According to rVV10, Ge-site Bi (Bi_Ge) (site 1 of 2) in Ge2SbAuTe5 in P3m1 (1-in-8 replacement) has an a of 4.313 angstrom, a cell length c of 16.68 angstrom, an average distance from the impurity site to the 6 nearest atoms of 3.159 angstrom and a ΔV/V (per-atom volumes) of 2.366 %. At the GGA-PBEsol level, MnCoPdNi in Pmm2 shows an a of 2.629 angstrom, a b-axis lattice constant of 3.562 angstrom, a cell length c of 5.199 angstrom, a crystal density of 9.516 g/cm³, a mean nearest-neighbour (NN) spacing of 2.460 angstrom and a shortest interatomic distance d_min of 2.411 angstrom. According to GGA-PBE, Mg6AlSn in P-6m2 has an a of 6.274 angstrom and a cell length c of 5.142 angstrom. At the GGA-PBEsol level, LiCrF4 in P2/m shows an a of 4.656 angstrom, a b-axis lattice constant of 2.972 angstrom, a cell length c of 4.668 angstrom, a crystal density of 3.479 g/cm³, a mean nearest-neighbour (NN) spacing of 1.910 angstrom and a mean nearest-neighbour (NN) distance of lithium for a coordination number of 6 of 2.042 angstrom. At the GGA-PBE level, F substituting for O (next to 2 Nb) in TaNbO5 in P2/m (1 in 20) shows an a of 3.884 angstrom, a b-axis lattice constant of 7.751 angstrom, a cell length c of 6.894 angstrom, an average distance from the impurity site to the 2 nearest atoms of 2.082 angstrom and a ΔV/V (per-atom volumes) of 0.909 %. According to GGA-PBE, In-site Si (Si_In) in CuPt-ordered In0.5Ga0.5Sb in R3m (1-in-7 replacement) has an a of 4.519 angstrom, a cell length c of 22.31 angstrom, an average distance from the impurity site to the 4 nearest atoms of 2.650 angstrom and a ΔV/V (per-atom volumes) of -1.261 %. According to r²SCAN, ordered Sc0.5In0.5N in R-3m has an a of 3.258 angstrom, a cell length c of 15.66 angstrom, a crystal density of 6.499 g/cm³, a mean nearest-neighbour (NN) spacing of 2.273 angstrom and a shortest interatomic distance d_min of 2.256 angstrom. According to GGA-PBE, ordered Ga0.75Al0.25P in Amm2 has an a of 3.897 angstrom, a b-axis lattice constant of 7.788 angstrom and a cell length c of 11.01 angstrom.